First-principles data

With DFT (PBEsol), we obtain for a slab cut parallel to the (001) plane of TiSi2 (thickness of about 9 Å, with substitution of the outermost Ti by Zr) a work function of 3.50 eV.

With r2SCAN meta-GGA, we obtain for the (100) surface of PtNi3Al4 (Cmmm) (11.6 Å film) a work function of 4.36 eV.

With r²SCAN+SOC, we obtain for a (110)-oriented surface of VTaC2 (P4/mmm, tetragonal) (d_slab = 6.5 Å) a work function of 3.73 eV.

Calculations on a (010)-oriented surface of ordered W0.75Mo0.25Si2 (Cmmm, orthorhombic) (d_slab = 11.8 Å) with DFT (PBE) yield a work function of 4.47 eV.

With r²SCAN+D4, we obtain for a (101)-oriented surface of Th2Ga (I4/mcm, tetragonal) (d_slab = 9.1 Å) a work function of 3.13 eV.

Calculations on a slab cut parallel to the (110) plane of ScRu (thickness of about 9 Å, with substitution of the outermost Sc by Ti) with PBE+SOC yield a work function of 4.37 eV.

Calculations on a (111)-oriented surface of CaF2-type PtAl2 (d_slab = 10.2 Å) with DFT (PBEsol) yield a work function of 4.26 eV.

Calculations on a (010)-oriented surface of ordered Zr0.5Ti0.5Si2 (P21/m, monoclinic) (d_slab = 3.6 Å) with optB88-vdW yield a work function of 4.20 eV.

Calculations on a (010)-oriented surface of AgSe (C2/c, monoclinic) (d_slab = 6.2 Å) with DFT-LDA yield a work function of 5.16 eV.

Calculations on a (10-10)-oriented surface of CoNi2Al3 (P-3m1, trigonal) (d_slab = 14.0 Å) with DFT (PBEsol) yield a work function of 4.48 eV.

With HSE06 hybrid DFT, we obtain for a (001)-oriented surface of W2MoSi6 (C222, orthorhombic) (d_slab = 6.6 Å) a work function of 4.43 eV.

Calculations on a (100)-oriented surface of Ti2NbN3 (C2/m, monoclinic) (d_slab = 19.4 Å) with DFT (PBE) yield a work function of 2.96 eV.

With DFT (PBEsol), we obtain for a (010)-oriented surface of HfTiN (Cmmm, orthorhombic) (d_slab = 7.5 Å) a work function of 3.15 eV.

Calculations on a slab cut parallel to the (110) plane of LiPd2Sn (thickness of about 9 Å, with substitution of the outermost Sn by Hf) with r2SCAN meta-GGA yield a work function of 4.13 eV.

With DFT-LDA, we obtain for a (110)-oriented surface of cubic BAs (d_slab = 5.1 Å) a work function of 5.76 eV.

With DFT-LDA, we obtain for the (010) surface of Fe3CoPdNi (Amm2) (3.6 Å film) a work function of 5.01 eV.

Calculations on a slab cut parallel to the (111) plane of Ag3Au (with a thickness of about 7 Å) with PBE+D3(BJ) yield a work function of 4.76 eV.

Calculations on a (111)-oriented surface of CaF2-type NiSi2 (d_slab = 9.3 Å) with DFT (PBE) yield a work function of 4.49 eV. Experiment gives NiSi2 (Fm-3m) a work function of 5.03 eV.

Calculations on the (001) surface of SrCuO2 (Cmcm) (5.9 Å film) with DFT (PBEsol) yield a work function of 3.43 eV.

With WC, we obtain for a (110)-oriented surface of HfTaSi (Fmmm, orthorhombic) (d_slab = 6.7 Å) a work function of 3.51 eV.

With DFT (PBE), we obtain for the (0001) surface of trigonal Te (P3121) (4.0 Å film) a work function of 4.06 eV. As measured, Te (A8, P3121) has a work function of 4.73 eV (thermionic).

With r2SCAN meta-GGA, we obtain for a (110)-oriented surface of ZrTi2N2O (I4mm, tetragonal) (d_slab = 4.4 Å) a work function of 2.44 eV.

With DFT (PBEsol), we obtain for the (001) surface of Pb3S2Se (Immm) (6.3 Å film) a work function of 4.25 eV.

Calculations on a (001)-oriented surface of MnFe2Ni3 (P2/m, monoclinic) (d_slab = 18.2 Å) with DFT (PBEsol) yield a work function of 5.01 eV.

Calculations on a (11-20)-oriented surface of MgPb3 (P-6m2, hexagonal) (d_slab = 3.5 Å) with DFT (PBE) yield a work function of 3.89 eV.

Calculations on a (100)-oriented surface of CoCuGe2 (Pmn21, orthorhombic) (d_slab = 7.0 Å) with vdW-DF2 yield a work function of 4.60 eV.

With DFT (PBEsol), we obtain for the (001) surface of Ni3Sn4 (C2/m) (10.0 Å film) a work function of 4.37 eV.

With DFT (PBE), we obtain for a (11-20)-oriented surface of AuFeSe2 (R3m, rhombohedral) (d_slab = 6.2 Å) (remark: doubtful: the cells may differ in a second way, such as a distortion that only some of them made, so their differences needn't come from the stated change) a work function of 5.23 eV.

With LAK, we obtain for a (110)-oriented surface of MgAgAs-type ScAuSn (d_slab = 6.9 Å) a work function of 4.35 eV.

Calculations on a (110)-oriented surface of CsCl-type RhAl (d_slab = 8.5 Å) with DFT (PBEsol) yield a work function of 4.77 eV.

Calculations on an ultrathin sheet of 1T-CoTe2 (1 ML) with rev-vdW-DF2 yield a work function of 5.12 eV.

Calculations on a slab cut parallel to the (11-20) plane of TiS (thickness of about 11 Å, with substitution of the outermost S by Se) with DFT (PBEsol) yield a work function of 3.79 eV.